crystal; space group; functional; remark; result
tetragonal Co3MnSe4; No. 115; r2SCAN+rVV10; -; "density ρ 5.25 g/cm^3; formation energy with respect to competing phases 41 meV per atom; atomisation energy per atom 4.07 eV atom⁻¹"
orthorhombic Rb3Cu2O5; No. 63; r2SCAN+U; the magnetic order is undecided; "max. atomic moment 0.94 μB; Js 0.05 T; energy of the lowest non-ferromagnetic order relative to the ferromagnetic state 0.0 meV per magnetic atom"
monoclinic SmAgUO5; No. 14; DFT-r2SCAN; -; ΔHf -2.90 eV atom⁻¹
trigonal Ti15TaN16S8(0001) surface; No. 156; DFT-r2SCAN; -; surface energy σ 0.84 J m⁻²
hexagonal SmAlSF4; No. 194; r2SCAN+rVV10; 4f moments left out; net spin moment 0.00 Bohr magnetons per atom
hexagonal ScNi5(30-31) surface; No. 191; DFT-r2SCAN; -; E_vac − EF 4.18 eV
trigonal MnAl3N4; No. 156; DFT-r2SCAN; -; volume 10.7 Å^3/atom
triclinic YNiO(BO3); No. 1; r2SCAN+U; -; volume 11.2 Å^3/atom